Simulation summary

crystal & space group & case & functional & remark & result \\
\hline
gas-phase reaction Zr(NEt2)4 + H2O → Zr(NEt2)3(OH) + HNEt2 & - & - & r²SCAN-D4//PBE0-D3(BJ) & not checked against measurements & enthalpy of reaction at 298 K -67.8 kJ mol⁻¹ \\
the gas-phase dissociative electron attachment e⁻ + PO2Cl → PO2 + Cl⁻ & - & - & ωB97M-V//ωB97X-D3(BJ) & not checked against measurements & thermodynamic threshold energy at 0 K -0.09 eV \\
β1-ZnNi & P4/mmm & - & PBEsol + Boltzmann transport with electron-phonon scattering & the same calculation in r2SCAN missed its lab check on Hall coefficients for a constant mean free path; so anisotropic that a polycrystal's value can lie far from the mean & weak-field ordinary Hall coefficient at 295 K with the magnetic field along the a axis -0.319 ×10⁻¹⁰ m³/C; low-field ordinary Hall coeff. (295 K, B ∥ c, n-type negative) 1.14 ×10⁻¹⁰ m³/C; ordinary Hall effect (OHE) coefficient averaged over orientations at 295 K (weak field, negative for electrons) 0.169 ×10⁻¹⁰ m³/C; 295 K Hall mobility calculated from directional means (phonon scattering only) 4.7 cm²/Vs \\
(111) surface of silicon with one F atop every top-layer Si atom & - & etch step ClF(g) → Cl (on the site's own Si) + F (on the site's own Si), with the surface's Si-Si (the named bond) and Si-F parted (the first reaction of ClF near the Si-Si back bond of (*Si)3SiF), 1.15 nm^2 surface supercell & transition-state theory on RPBE//r²SCAN+rVV10 & r2SCAN+rVV10 missed its lab check on barriers; another bond may react more easily & log10 of the gas-surface reaction rate per open site in s⁻¹ at 1 Torr and 25 °C, gas phase as the initial state -11.3; log10 of the gas-surface reaction rate per open site in s⁻¹ at 1 Torr and 250 °C, gas phase as the initial state -5.1; log10 of the gas-surface reaction rate per open site in s⁻¹ at 1 Torr and 600 °C, gas phase as the initial state -1.6 \\
cubic molybdenum (Mo) & Im-3m & brittle cleavage on a (100) plane containing an interstitial hydrogen layer, H coverage of the plane 10.07 atoms nm⁻² or 1 per primitive 1×1 cell, no net cell charge, cleavage through a 1.58 Å interlayer gap & r²SCAN+rVV10 on r²SCAN geometries & not checked against measurements; may depend on the slab's thickness; r2SCAN probably overstates the clean faces' magnetism & relaxed work of separation W$_{sep}$ (both surfaces combined) 5.65 J/m^2 \\
K single atom on pristine 1T-phase PtSe$_2$ monolayer, free-standing & - & - & r²SCAN+rVV10 & not checked against measurements; may not be converged & E$_b$ for penetration through the sheet, from the landing site 4.90 eV \\
InGaZnO4 & P2/m & N on O's site next to a vacancy of In, Ga and Zn ordered in rows, charge 0, spin 1, on the In site with 6 O at a mean 2.19 Å and the O site with 1 Ga and 3 In at a mean 2.15 Å, about C1 symmetry, nucleus: N with 1 O at 1.23 Å, 1 Zn at 2.13 Å and 2 In at 2.36 to 2.45 Å, part of the defect and with the most spin & HSE06 & - & integrated p spin density inside the atomic PAW sphere 0.542 electrons \\
decomposition of surface-bound CH$_2$C(C)CH$_2$ to surface-bound CH$_2$CC and CH$_2$ on aluminum-terminated Al$_3$Ta(110) & - & - & RPBE//rev-vdW-DF2 & not checked against measurements & energy of reaction with all species adsorbed separately 0.49 eV \\